First-principles data

We ran r2SCAN with HSE06 band edges on a Cl-for-N substitution in tantalum(V) nitride (#63) (Wyckoff site 8f, x = 0, y = 0.05, z = 0.12, chemical potentials fixed by the decomposition phases) (remark: further charges may be stable) and found that its formation energy for EF in the middle of the band gap is 0.29 eV. We ran DD-RSH-CAM on Ba vacancy in Ba2YGaTe5 (Cmc21) (site 4a at 0 0.13 0.36) (remark: further charges may be stable) and found that its E(2+/0) - E_VBM is 0.44 eV, its E_CBM - E(2+/0) is 0.91 eV, its E(0/2-) - E_VBM is 0.67 eV and its E_CBM - E(0/2-) is 0.68 eV. We ran DFT (r2SCAN) on SrMgP3O2N5 (10-2) (#14) (top layer PN, then O) and found that its surface energy per unit area is 1.53 J m⁻². When a native Br interstitial in potassium hexabromoselenate (#128) (in equilibrium with the competing phases the host would decompose into) is calculated with r2SCAN+rVV10 with HSE06 band edges, the formation energy for EF in the middle of the band gap is 1.52 eV. When La on Ta's site in Ba2LaTaO6 (P21/c) (in the growth that favours it most) is calculated with r2SCAN with HSE06 band edges (remark: further charges may be stable), the E_f(q = 0, EF = E_VBM) is 3.04 eV, the E_f(q = -1, EF = E_VBM) is 4.39 eV and the E_f(q = -2, EF = E_VBM) is 5.75 eV. We ran DFT (r2SCAN) on Y4RhIr2 (01-12) (#166) (top layer a half layer of Rh, then 2 Y) and found that its azimuthally averaged tensile surface stress is 2.7 N/m. We ran r2SCAN+rVV10 on the (101) surface of AgInTe2 (I-42d) (ending in Te over In, Te and In, from the bulk band edges) and found that its VBM depth below vacuum is 5.20 eV. We ran DFT (r2SCAN) on a neutral O-site vacancy in RuIrO4 (#109) (8b position, fractional coordinates (0, 0.19, 0.75), oxygen-rich conditions) and found that its formation energy is 3.89 eV. When a substitutionally disordered alloy of Au0.5Cu1.5O (#224) is calculated with DFT (r2SCAN), the formation energy is -0.36 eV per atom. When aluminum thiophosphate (001) (#16) (top layer 2 S, then AlP and 2 S, from the bulk band edges) is calculated with r2SCAN+rVV10, the electron affinity χ is 3.50 eV. When NiHfCl6 (#163) is calculated with r2SCAN+U+rVV10, the electron affinity (EA) of a single layer is 4.57 eV, the single-layer total magnetization is 2 μB per formula unit, the layer thickness z_max − z_min from atomic coordinates is 2.79 angstrom, the single-layer strain on separation from the parent crystal is 0.2 %, the stacking period per layer in the parent crystal is 5.85 angstrom and the min. interlayer contact length is 3.65 angstrom. We ran DFT (r2SCAN) on TaNi3 (010) (#59) (top layer a half layer of Ni, then TaNi) and found that its workfunction is 4.50 eV. We ran hybrid DFT (HSE06) on an Y-on-Mg antisite in spinel Y2MgS4 (#227) (remark: further charges may be stable) and found that its E(1+/0) - E_VBM is 2.74 eV and its E_CBM - E(1+/0) is 0.04 eV. We ran DFT (r2SCAN) on CaPdPb (11-20) (#189) (top layer Pb, then 2 Ca) and found that its workfunction is 3.18 eV. When the (100) surface of La5Ti5O17 (Pnnm) (ending in O (out of 5 O) over 4 O (out of 5 O) and O) is calculated with DFT (r2SCAN), the azimuthally averaged tensile surface stress is 1.9 N/m. When a random alloy of GaP0.891As0.109 (F-43m) is calculated with DFT (r2SCAN), the mean nearest-neighbor Ga–P bond distance is 2.36 angstrom and the mean nearest-neighbor Ga–As bond distance is 2.43 angstrom. We ran r2SCAN with HSE06 band edges on a F-for-Te substitution in marcasite-type osmium ditelluride (remark: further charges may be stable) and found that its emission FWHM at 300 K for hole capture in charge state -1 is 0.27 eV. We ran DFT (r2SCAN) on BaIr2O6 (#162) and found that its nearest-neighbour bond length d(Ir–O) is 1.95 angstrom and its nearest-neighbour bond length d(Ba–O) is 2.70 angstrom. When a W-for-vanadium substitution in Ba3(VO)2(PO4)4 (#2) is calculated with r2SCAN with HSE06 band edges (remark: further charges may be stable), the ZPL energy for hole capture by the 0 charge state is 2.19 eV, the relaxation energy for hole capture in charge state 0 is 0.78 eV, the average phonon energy ⟨ħω⟩ for hole trapping at a defect of charge 0 is 100 meV, the lower bound on the HR factor for hole capture at charge 0 is 7.8, the classical hole capture barrier from the configuration coordinate diagram (initial charge 0) is 0.65 eV and the vertical emission energy for radiative hole capture by the 0 state is 1.42 eV. When Ca3MgTe4 (111) (#123) (top layer a half layer of MgTe, then CaTe) is calculated with r2SCAN+rVV10, the surface energy per unit area is 0.53 J m⁻². When Y5Rh2In4 (100) (#55) (top layer Y, then In, Rh, Y, Rh, In, Y, In and Y) is calculated with DFT (r2SCAN), the workfunction is 3.41 eV. We ran DFT (r2SCAN) on the (10-10) surface of C14 MgCo2 (P63/mmc) (ending in Mg2Co over 2 Co) and found that its outward displacement of the outermost Mg atoms relative to the slab centre is 0.01 angstrom and its outward displacement of the outermost Co atoms relative to the slab centre is -0.15 angstrom. When MgCr2F12 (#2) is calculated with r2SCAN+U+rVV10, the single-layer total magnetization is 2 μB per formula unit, the layer thickness z_max − z_min from atomic coordinates is 7.03 angstrom, the stacking period per layer in the parent crystal is 7.98 angstrom and the min. interlayer contact length is 2.73 angstrom. When Mg on In's site in CaInF5 (C2/c) is calculated with hybrid DFT (HSE06) (remark: further charges may be stable), the E(0/1-) - E_VBM is 1.82 eV and the E_CBM - E(0/1-) is 5.55 eV.